Computed values

When the dissociation of an isolated IrH(CO)<sub>4</sub> molecule into Ir(CO)<sub>4</sub> and H⁻ upon capture of a free electron is calculated with PBE0-D3(BJ)//ωB97X-D3(BJ) (remark: not checked against measurements), the thermochemical threshold energy at 0 K is 2.42 eV. We ran B2GP-PLYP-D3(BJ)//ωB97X-D3(BJ) on the appearance of Cl⁺ from gaseous BCl(OH<sub>2</sub>) under electron impact (co-products: B(OH<sub>2</sub>) + 2 e⁻) (remark: not checked against measurements) and found that its thermochemical threshold energy at 0 K is 17.96 eV. When the appearance of O⁺ from gaseous NbOBr<sub>2</sub> under electron impact (co-products: NbBr<sub>2</sub> + 2 e⁻) is calculated with ωB97M-V//ωB97X-D3(BJ) (remark: not checked against measurements), the thermochemical threshold energy at 0 K is 21.02 eV. When the gas-phase dissociative ionization e⁻ + Hf(NCO)2 → Hf(NCO) + NCO⁺ + 2 e⁻ is calculated with B2GP-PLYP-D3(BJ)//ωB97X-D3(BJ) (remark: not checked against measurements), the thermochemical threshold energy at 0 K is 17.27 eV. When the gas-phase DEA channel GeH(GeH<sub>3</sub>) + e⁻ → GeH + GeH<sub>3</sub>⁻ is calculated with CCSD(T)//ωB97X-D3(BJ) (remark: not checked against measurements), the thermochemical threshold energy at 0 K is 0.72 eV. We ran B2GP-PLYP-D3(BJ)//ωB97X-D3(BJ) on the dissociation of an isolated BFCl<sub>2</sub> molecule into BCl<sub>2</sub> and F⁻ upon capture of a free electron (remark: not checked against measurements) and found that its thermochemical threshold energy at 0 K is 3.68 eV. We ran B2GP-PLYP-D3(BJ)//ωB97X-D3(BJ) on the gas-phase dissociative ionization e⁻ + CuCl(py) → Cu(py) + Cl⁺ + 2 e⁻ (py: pyridine) (remark: not checked against measurements) and found that its thermochemical threshold energy at 0 K is 17.95 eV. When the dissociation of an isolated InHFCl molecule into InHF and Cl⁻ upon capture of a free electron is calculated with r2SCAN-D4//ωB97X-D3(BJ) (remark: not checked against measurements), the thermochemical threshold energy at 0 K is 0.27 eV. We ran ωB97M-V//ωB97X-D3(BJ) on the gas-phase dissociative ionization e⁻ + InHBr → InH + Br⁺ + 2 e⁻ (remark: not checked against measurements) and found that its thermochemical threshold energy at 0 K is 13.85 eV. We ran r2SCAN-D4//ωB97X-D3(BJ) on the gas-phase dissociative electron attachment e⁻ + TiMe3 → TiMe2⁻ + CH3 (remark: not checked against measurements) and found that its thermochemical threshold energy at 0 K is 2.19 eV. When the gas-phase dissociative ionization e⁻ + NbCl4(SMe) → NbCl4 + SMe⁺ + 2 e⁻ is calculated with PBE0-D3(BJ)//ωB97X-D3(BJ) (remark: not checked against measurements), the thermochemical threshold energy at 0 K is 11.17 eV. We ran CCSD(T)//ωB97X-D3(BJ) on the gas-phase ion-pair formation e⁻ + WHF2 → WHF⁺ + F⁻ + e⁻ (remark: not checked against measurements; a ground state's spin is unsure) and found that its thermochemical threshold energy at 0 K is 10.80 eV. When the gas-phase dissociative electron attachment e⁻ + SiMe2(NEtMe) → SiMe2 + NEtMe⁻ is calculated with r2SCAN-D4//ωB97X-D3(BJ) (remark: not checked against measurements), the thermochemical threshold energy at 0 K is 2.44 eV. We ran r2SCAN-D4//ωB97X-D3(BJ) on the gas-phase dissociative electron attachment e⁻ + nPrSH → C2H5⁻ + CH2SH (parent molecule: 1-propanethiol) (remark: not checked against measurements) and found that its thermochemical threshold energy at 0 K is 3.52 eV. We ran ωB97M-V//ωB97X-D3(BJ) on the gas-phase electron–RuHF₂ collision process yielding the RuF₂⁺ fragment ion, a neutral H atom and 2 free electrons (remark: not checked against measurements) and found that its thermochemical threshold energy at 0 K is 12.60 eV. When the gas-phase reaction e + B(CF<sub>3</sub>)<sub>2</sub> → CF<sub>3</sub>⁺ + B(CF<sub>3</sub>) + 2e is calculated with r2SCAN-D4//ωB97X-D3(BJ) (remark: not checked against measurements), the thermochemical threshold energy at 0 K is 12.67 eV. We ran PBE0-D3(BJ)//ωB97X-D3(BJ) on the gas-phase dissociative ionization e⁻ + AlCl2(AsH3) → AlCl(AsH3)⁺ + Cl + 2 e⁻ (remark: not checked against measurements) and found that its thermochemical threshold energy at 0 K is 11.00 eV. When the gas-phase reaction e + YH<sub>2</sub>(OH) → OH⁺ + YH<sub>2</sub> + 2e is calculated with r2SCAN-D4//ωB97X-D3(BJ) (remark: not checked against measurements), the thermochemical threshold energy at 0 K is 18.45 eV. We ran PBE0-D3(BJ)//ωB97X-D3(BJ) on the gas-phase dissociative electron attachment e⁻ + VCp → V⁻ + Cp (remark: not checked against measurements) and found that its thermochemical threshold energy at 0 K is 3.12 eV. We ran B2GP-PLYP-D3(BJ)//ωB97X-D3(BJ) on the gas-phase dissociative ionization e⁻ + AlH2(OtBu) → AlH2⁺ + OtBu + 2 e⁻ (remark: not checked against measurements) and found that its thermochemical threshold energy at 0 K is 12.12 eV. We ran r2SCAN-D4//ωB97X-D3(BJ) on the gas-phase dissociative ionization e⁻ + Cu(nacnac)(NH3) → Cu(nacnac)⁺ + NH3 + 2 e⁻ (nacnac: N,N'-dimethyl-2,4-pentanediiminato) (remark: not checked against measurements) and found that its thermochemical threshold energy at 0 K is 7.44 eV. We ran r2SCAN-D4//ωB97X-D3(BJ) on the gas-phase ion-pair formation e⁻ + GeH2(PMe3) → GeH2⁻ + PMe3⁺ + e⁻ (remark: not checked against measurements) and found that its thermochemical threshold energy at 0 K is 7.90 eV. We ran PBE0-D3(BJ)//ωB97X-D3(BJ) on the gas-phase dissociative ionization e⁻ + SiMe2(NiPr2) → SiMe(NiPr2)⁺ + CH3 + 2 e⁻ (remark: not checked against measurements) and found that its thermochemical threshold energy at 0 K is 9.21 eV. We ran r2SCAN-D4//ωB97X-D3(BJ) on the gas-phase dissociative electron attachment e⁻ + V(SH) → V⁻ + SH (remark: not checked against measurements) and found that its thermochemical threshold energy at 0 K is 2.91 eV. When the gas-phase reaction e + RhF(NH<sub>2</sub>) → NH<sub>2</sub>⁺ + RhF + 2e is calculated with PBE0-D3(BJ)//ωB97X-D3(BJ) (remark: not checked against measurements; a ground state's spin is unsure), the thermochemical threshold energy at 0 K is 13.96 eV. We ran CCSD(T)//ωB97X-D3(BJ) on the appearance of H⁺ from gaseous RuHF under electron impact (co-products: RuF + 2 e⁻) (remark: not checked against measurements; a ground state's spin is unsure) and found that its thermochemical threshold energy at 0 K is 16.46 eV. When dissociative electron capture by gaseous WH<sub>5</sub> to give WH<sub>4</sub>⁻ and atomic hydrogen is calculated with PBE0-D3(BJ)//ωB97X-D3(BJ) (remark: not checked against measurements), the thermochemical threshold energy at 0 K is 1.32 eV. We ran r2SCAN-D4//ωB97X-D3(BJ) on the gas-phase dissociative ionization e⁻ + AlCl(NHMe) → AlCl + NHMe⁺ (rearranged) + 2 e⁻ (remark: not checked against measurements) and found that its thermochemical threshold energy at 0 K is 8.50 eV. When the gas-phase reaction e + AsH<sub>2</sub>(NCO) → NCO⁺ + AsH<sub>2</sub> + 2e is calculated with r2SCAN-D4//ωB97X-D3(BJ) (remark: not checked against measurements), the thermochemical threshold energy at 0 K is 14.77 eV. We ran B2GP-PLYP-D3(BJ)//ωB97X-D3(BJ) on the gas-phase dissociative electron attachment e⁻ + Si2H5(NiPr2) → SiH3SiH2NCH(CH3)2 + iPr⁻ (parent molecule: (diisopropylamino)disilane) (remark: not checked against measurements) and found that its thermochemical threshold energy at 0 K is 3.72 eV. We ran r2SCAN-D4//ωB97X-D3(BJ) on dissociative electron attachment to gas-phase CoF(NH<sub>2</sub>) producing CoF⁻ and NH<sub>2</sub> (remark: not checked against measurements; an electronic state is unsure) and found that its thermochemical threshold energy at 0 K is 2.05 eV. When the gas-phase dissociative electron attachment e⁻ + EtOH → OEt + H⁻ (parent molecule: ethanol) is calculated with CCSD(T)//ωB97X-D3(BJ) (remark: not checked against measurements; a structure keeps a stray imaginary mode), the thermochemical threshold energy at 0 K is 3.70 eV.